Calculated properties

DFT (r2SCAN) run on LuF3 (lutetium fluoride) (#221), neutral F_i, 32-atom host supercell finished: net spin moment of the cell = 1 μB, largest spin moment on one atom = 0.483 μB
r2SCAN+rVV10 run on C3 Cr1 Mo1 W1 (#174), Ni_Cr, substituted fraction x = 1/6 finished: substitution energy = 2.64 eV
r2SCAN+D3(BJ) run on ScTaS4 (P2/m), sheet, 2 layers finished: calculated band gap = 0.39 eV
DFT-PBEsol run on Hf5NbFe4 (P4/mmm) finished: volume = 15.8 Å³/atom